First-principles data

r2SCAN meta-GGA run on La4Sc4Ge4CN (Cmmm) finished: longest distance from Sc to its first shell of neighbours = 2.238 Å
AM05 run on Pt5Si (P-62m) finished: density of states within about 0.2 eV of the Fermi level = 0.896 states/eV per atom
r2SCAN meta-GGA run on Hg3Zn5S5Se3 (P3m1), (0001) plane strained biaxially by -0.5% finished: volume = 23 Å³/atom
MS-PBEl run on CrCoGe (P-62m) finished: magnetic moment = 0.9 μB/atom
DFT (PBEsol) run on TaMoIrRh (Pmmm) finished: volume = 15 Å³/atom
MACE-MPA-0 (machine-learned potential) run on vacancy-ordered double perovskite Cs2PtBr6 finished: volume = 38 Å³/atom
MACE-MPA-0 (machine-learned potential) run on NbWRuNi5 (Pmm2) (remark: without LO-TO splitting) finished: highest zone-center phonon = 236 cm-1
TM run on Zr2S3 (C2/m), -2.25% [100] uniaxial strain finished: reflectance at 589 nm = 27.83 %, refractive index at 589 nm = 1.678, extinction coefficient at 589 nm = 1.459, refractive index at 193 nm = 2.226, extinction coefficient at 193 nm = 1.921
r2SCAN meta-GGA run on Y2Cu2S (P-6m2) finished: density of states within about 0.2 eV of the Fermi level = 0.549 states/eV per atom
DFT (PBEsol) run on stannite-type CuMn2InSe4, +0.5% [110] uniaxial strain finished: magnetic moment = 0.0 μB/atom
MS-PBEl run on FePtCu (Imm2), ↑↑ spin arrangement finished: calculated band gap = 0.0 eV
MACE-MPA-0 (machine-learned potential) run on Zr3Ni (Pm-3n) (remark: without LO-TO splitting) finished: highest zone-center phonon = 136 cm-1